{"compound": "gas-phase reaction Al(EtCp)I2 → Al(CH3)I2 + cyclo[C(CH2)CHCHCHCH]", "method": "r²SCAN-D4//PBE0-D3(BJ)", "remark": "not checked against measurements", "reaction enthalpy at 298 K [kJ/mol]": 156.3}
{"compound": "amorphous InGaZnO_x (In/Ga/Zn molar ratio 1/1/4)", "system": "O atom (bonded to 1 Ga and 3 Zn at 1.83 to 2.12 Å), no defects, quench #2", "method": "HSE06 on r²SCAN geometries", "remark": "such values missed their lab check; a learned potential made the glass", "quadrupole coupling C_Q of ¹⁷O [MHz]": -3.29}